Formula  Space group  System  Method  Result
YTi$_2$Co$_3$  #123  Sc$_\text{Ti}$, 1 in 8  SOGGA  density of states within about 0.4 eV of the Fermi level 0.871 states/eV per atom; spin polarisation near the Fermi level 1.52 %; net spin moment of the cell 6.429 μB; largest spin moment on one atom 0.749 μB
Ti$_2$CoNiSi$_2$  #26  -  DFT-PBEsol  density of states within about 0.4 eV of the Fermi level 0.730 states/eV per atom; energy of mixing from TiCoSi and TiNiSi in the Pnma structure 8.181 meV/atom
SnSi$_6$CGe$_6$  #1  V$_\text{Ge}$[0] (site 2 of 6), 28-atom cell  DFT (r2SCAN)  density of states within about 0.4 eV of the Fermi level 0.171 states/eV per atom
Ta$_3$V$_2$Re$_6$Si  #65  -  N12  density of states within about 0.4 eV of the Fermi level 0.450 states/eV per atom; energy of mixing from V5Re6Si and Ta5Re6Si in the Cmmm structure 35.05 meV/atom
Sr$_2$Rh$_3$Sn  #166  Bi$_\text{Sn}$, 1 in 4  DFT-PBEsol  density of states within about 0.4 eV of the Fermi level 0.669 states/eV per atom
TiNb$_4$WC$_4$  #2  -  DFT (r2SCAN)  density of states within about 0.4 eV of the Fermi level 0.386 states/eV per atom
BaMg$_8$Al$_4$  #139  -  HISS  density of states within about 0.4 eV of the Fermi level 0.323 states/eV per atom
CrPt$_7$  #225  Fe$_\text{Pt}$ (next to 12 Pt), 14.3% Fe  DFT (LDA)  density of states within about 0.4 eV of the Fermi level 1.074 states/eV per atom; spin polarisation near the Fermi level 7.33 %; net spin moment of the cell 7.096 μB; largest spin moment on one atom 3.284 μB